Simulation summary

Ru3AlHf2 (P-3m1) by DFT-r2SCAN => density of states within about 0.4 eV of the Fermi level 0.388 states/eV per atom, energy of mixing from HfRu and AlRu in the Pm-3m structure -35.80 meV/atom